{"compound": "Cu (copper)", "space_group": "Fm-3m", "system": "Al randomly substituted for Cu, N_defects/N_sites = 12.0/100", "method": "DFT-PBEsol", "typical d_NN(Al–Al) [Å]": 2.73, "typical shortest Al–Cu distance for each Al atom [Å]": 2.50, "typical d_NN(Cu–Cu) [Å]": 2.51}
{"compound": "am-InGaZnO4", "system": "O atom (bonded to 3 In and 1 Ga; 3.10 Å from the defect) at an O vacancy holding two H (charge +2; as one H on metal and a hydroxyl; the missing O was bonded to 3 In and 1 Zn; nearest metals In at 2.0 Å, In at 2.3 Å, In at 2.4 Å, Zn at 2.4 Å and Zn at 3.0 Å)", "method": "DFT-r2SCAN", "remark": "not checked against measurements; a learned potential made the glass; without the cell's charged background, about 0.2 eV higher per unit of positive charge; with the core hole its sign may differ", "O 1s binding energy shift in the initial-state approximation, relative to the O mean in the pristine film [eV]": 0.45, "O 1s binding energy shift without final-state effects, relative to the same atom in the absence of the defect [eV]": 0.22}
{"compound": "Ti(CH3)2* → Ti(CH2)(CH3)* + H* on the Si-terminated C54-TiSi2(111) surface", "method": "rev-vdW-DF2", "remark": "this method missed its lab check", "activation barrier relative to the adsorbed reactant [eV]": 0.91}
{"compound": "wurtzite Al0.67Sc0.33N containing 8.33 at.% boron relative to total cations", "system": "Al28Sc16B4N48 SQS (one configuration), (0001) film strained biaxially by -3%, homogeneous +P to -P or reverse switching through the layered hexagonal structure", "method": "r2SCAN+rVV10", "V_TS per cation [Å³]": 20.62, "axial ratio c/a at the transition state": 1.526, "computed VBM–CBM gap (at the transition state) [eV]": 2.22}
{"compound": "NH3 adsorbed on chlorinated monoclinic HfO2(-111), with 2.3 terminal Cl and 6.9 bridging Cl per nm²", "system": "coverage 0.76 per nm², intact", "method": "ωB97M-V//r2SCAN+rVV10", "remark": "not checked against measurements", "adsorption energy E_ads (negative = exothermic) [eV]": -0.68}
{"compound": "a shorted capacitor of tetragonal (P4mm) BaTiO3 (001) between SrO-ended SrRuO3(001) electrodes", "system": "17 cation planes thick, ending in TiO2, cubic perovskite SrRuO3 strained to fit the film, abrupt single-domain model, with Hf in place of all the outermost cations at its top interface", "method": "RPBE on r2SCAN+rVV10 geometries", "remark": "not checked against measurements; a band edge may be pinned at the Fermi level; such voltages were far off in lab checks, mostly with the wrong sign", "top-minus-bottom electron barrier asymmetry at D = 0, expressed as a voltage [V]": -0.07}
{"compound": "the aqueous equilibrium [GaF2(H2O)4]⁺ + F⁻ ⇌ [GaF3(H2O)3] + H2O", "method": "r2SCAN-D4/SMD//B3LYP-D4 with no outer waters", "remark": "the same calculation in ωB97M-V/SMD missed its lab check; the method's mean absolute error on like measurements is 8.8 log units", "decadic logarithm of the complexation constant at 25 °C": 18.3}
{"compound": "gaseous BMe(AsH3)⁻", "system": "doublet, anion of: (arsine)(methyl)boron", "method": "ωB97X-D3(BJ)", "remark": "the ion is at best metastable", "ZPE correction [eV]": 1.572}
{"compound": "the reaction Ru(acac)2(CO)2(g) + 1/9 (CH3)3CNH2(g) → Ru(s) + Hacac(g) + 16/9 CH3CCH(g) + 2 CO2(g) + 1/9 HCN(g)", "system": "Hacac: acetylacetone (enol), acac: acetylacetonate", "method": "rev-vdW-DF2", "remark": "this method missed its lab check, putting depositions too far uphill", "ΔE_rxn (electronic) [eV]": 3.52, "reaction free energy at 200 °C with each gas at 1 bar [eV]": 0.39, "reaction free energy at 300 °C with each gas at 1 bar [eV]": -0.19, "reaction free energy at 400 °C with each gas at 1 bar [eV]": -0.78}
{"compound": "Si(100)-(2×1) with one H on each dimer atom and adsorbed Si2H6", "system": "undissociated, 0.85 molecules/nm²", "method": "r2SCAN+rVV10", "E_def,surf [eV]": 0.01, "adsorbate strain energy (distortion/interaction analysis) [eV]": 0.05, "adsorbate-surface interaction energy relative to the deformed fragments [eV]": -0.40, "E_ads,nl (nonlocal dispersion part of the adsorption energy) [eV]": -0.26}
{"compound": "an O vacancy near the interface of amorphous Al2O3 on amorphous InGaZnO4", "system": "2.5 Å into the amorphous InGaZnO4 from interface 2, at a site bonded to 1 Ga + 2 In + 1 Zn", "method": "DFT-r2SCAN", "remark": "one site in one model; shallow levels aren't counted; a nearby site is lower; a lower state of another sort isn't counted; a lower structure may be missing", "stable defect charge at E_F − E_V = 0, with E_V that of a-InGaZnO4 [e]": 2, "defect charge state with the Fermi level at the conduction band edge of amorphous InGaZnO4 [e]": 0.00}
{"compound": "AlF* on Rh(111)", "system": "lateral cell area: 1.01 nm²", "method": "rev-vdW-DF2", "work function at an adsorbate density of 11.9 nm⁻² [eV]": 4.70, "adsorbate Bader charge, averaged over the adlayer, at 11.9 adsorbates/nm² [e]": 1.19, "work function at an adsorbate density of 13.9 nm⁻² [eV]": 5.03, "work function at an adsorbate density of 14.9 nm⁻² [eV]": 4.38, "work function at an adsorbate density of 15.9 nm⁻² [eV]": 3.98, "adsorbate Bader charge, averaged over the adlayer, at 15.9 adsorbates/nm² [e]": 1.28}
{"compound": "amorphous SiO2 surface bearing 4.1 OH groups per nm²", "system": "reaction [C2H3O2]* + Ru(dmbd)(CO)3 → [C2H3O2]Ru(dmbd)(CO)2* + CO (Ru(dmbd)(CO)3 = tricarbonyl(2,3-dimethylbutadiene)ruthenium) at a full inhibitor layer of acetic acid (bound by AcOH + OH* → C2H3O2* + H2O; 3.4 per nm²), 1.45 nm² supercell, gas pressure 10 Pa", "method": "transition-state theory on r2SCAN+rVV10", "remark": "not checked against measurements; an unconfirmed saddle; one patch of a glass that a learned potential made; the slab has a lower form; with estimated vibrations", "log10 of the site-normalized net reaction rate in s⁻¹ at 150 °C, with competing channels neglected": -12.3, "log10 of the site-normalized net reaction rate in s⁻¹ at 250 °C, with competing channels neglected": -10.0, "log10 of the site-normalized net reaction rate in s⁻¹ at 350 °C, with competing channels neglected": -8.5}
{"compound": "transition state of the gas-phase reaction Hf(CH3O)(MeCp)2(CH3) + HOSiH2OSiH2OH → Hf(OSiH2OSiH2OH)(MeCp)2(CH3) + CH3OH", "system": "singlet path; second reactant: a molecular model of a pair of neighbouring silanols; surface modeled: silica", "method": "ωB97X-D3(BJ)", "magnitude of the imaginary vibrational frequency [cm-1]": 436, "net charge of the first reactant fragment from Hirshfeld population analysis [e]": 0.19}
{"compound": "ZrO2 (Pca2₁)", "system": "+2% biaxially strained (111) film, homogeneous polarization reversal by polar/spacer layer interchange", "method": "DFT-r2SCAN", "remark": "not checked against measurements; another path to the same state is lower", "polarisation switching barrier [meV per formula unit]": 54.2}
{"compound": "interstitial Hf inside the layer in free-standing monolayer 1T-HfSe2", "method": "dielectric-dependent range-separated hybrid r2SCAN", "remark": "such values missed their lab check", "transition level ε(+/2+) measured from the VBM [eV]": 1.15, "transition level ε(+/2+) measured down from the CBM [eV]": 0.91, "(+2/+1) charge transition level relative to the vacuum level [eV]": -5.34}